Task: estimate the rev-vdW-DF2 result for TaNb3S8 (Imm2) (at 4.5 GPa).
Answer: volume 17 Å³ per atom

Task: estimate the PBEsol+DMFT result for Ru2B3 (P63/mmc).
Answer: maximum long-time d-shell magnetic moment in the paramagnetic phase 0.040 μ_B, largest unscreened (instantaneous) d-shell local moment 1.512 μ_B and effective mass enhancement 1.115

Q: What does HSE06 give for MnRuRhGa (R3m) (at 6 GPa)?
A: The volume is 13 Å³ per atom.

Task: estimate the HSE12 result for Ni2CuSe6 (C2/m) (+2% uniaxial strain along [010]).
Answer: theoretical E_gap 0.0 eV